{"formula": "P63mc Ru7B3(11-20) on Pmc21 ScAlN2(010) [wurtzite (10-10)]", "xc": "r2SCAN+rVV10", "shortest distance across [Å]": 1.45, "interface dipole [eV]": 2.18}
{"formula": "Fm-3m TaC (100) on top of P21/c As2S3 (010)", "xc": "r2SCAN+rVV10", "shortest distance across [Å]": 2.58, "interface dipole [eV]": -0.78}
{"formula": "Fm-3m Ca (110) on top of Pm-3m CsPbF3 (110)", "xc": "r2SCAN+rVV10", "shortest distance across [Å]": 2.11, "interface dipole [eV]": 0.22}
{"formula": "Fddd TiSi2 (010) on top of P41212 SiO2 (101)", "xc": "r2SCAN+rVV10", "shortest distance across [Å]": 1.78, "interface dipole [eV]": -1.76}